Simulation summary

Formula, Space group, System, Method, Remark, Result
cubic tantalum mononitride, "Fm-3m, #225", "cleavage along the (100) plane, cut between atomic planes 2.20 Å apart, with Ta and N outermost on both sides", r²SCAN, "not checked against measurements; in r2SCAN the structure is unstable, or nearly so, even before it's strained; may depend on the slab's thickness; r2SCAN probably overstates the clean faces' magnetism", "relaxed cleavage energy (sum over both faces, 1×1 cell) 1.81 J m⁻²"
beta-silicon nitride, -, "C–Mg defect pair (C(Si)–Mg(Si)), charge -1, C1 symmetry, local vibrational mode: the highest of 3 found about its light atoms, mainly a stretch of N-C", r²SCAN, further local modes may be missing, fraction of the mode's kinetic energy localized on the defect's C atom 0.59; mode kinetic energy fraction on N at 1.32 Å from the defect's C 0.36; vibration angle of the defect's C atom with respect to the c-axis 36 °
Si vacancy with added 2 H near the interface of SiO2 on the polar faces of 4H-SiC, -, "3.2 Å into the 4H-SiC from interface 1, the Si face, (0001), of 4H-SiC against SiO2", TASK, one site in one model; the same calculation in HSE06 missed its lab check, "ε(-1/-2) − E_VBM, 4H-SiC 1.68 eV"
wz-GaN with a cation-site Gd concentration of 33.3%, -, "(0001) film at -1% biaxial strain, one quasi-random Ga32Gd16N48 cell", r²SCAN, not checked against measurements, electromechanical coupling coefficient k_t² 4.9 %
hydrogen interstitial in melt-quenched amorphous InGaZnO4 (270 K/ps), -, "168-atom sample no. 4, Fermi level at the conduction band minimum, against ½H2", HSE06, a learned potential made the glass; not checked against measurements; includes a lasting rearrangement of the glass, formation energy of the charge -1 defect at its most stable site as an OH group with two electrons trapped alongside -0.58 eV
chlorinated (-111)-oriented slab of monoclinic HfO2 with 9.2 × 10¹⁴ chlorine atoms per cm², -, "reaction Hf(C2H5)2* + Cl* + C2H6(g) → Hf(C2H5)3* + HCl(g) at a top Hf atom (originally bonded to 4 O and 3 Cl), 1.31 nm² cell", RPBE//r2SCAN+rVV10, not checked against measurements; includes the strain of a crowded layer; may include a rearrangement of the surface, ΔE_rxn for the ligand-uptake step 2.46 eV
Ti + Ni system (two neutral atoms in free space), -, "lowest electronic state found, relative to the separate atoms", scalar-relativistic r2SCAN, not checked against measurements; r2SCAN's free Ti atom has a configuration that isn't the lowest in CCSD(T), interaction energy ΔE_int at 0.8 Å 171.3 eV; interaction energy ΔE_int at 0.9 Å 101.6 eV; interaction energy ΔE_int at 1 Å 59.90 eV; interaction energy ΔE_int at 1.1 Å 34.31 eV; interaction energy ΔE_int at 1.2 Å 18.84 eV; interaction energy ΔE_int at 1.3 Å 9.674 eV
4H-silicon carbide, -, "Ag dopant on a Si site (Ag(Si)), on the hexagonal site of Si, net spin 2 μB at charge -1 and 1 μB at charge -2", r²SCAN, the spin is unsure; this method missed its lab check, (1-/2-) charge transition level above the VBM 1.70 eV; (1-/2-) charge transition level below the CBM 0.90 eV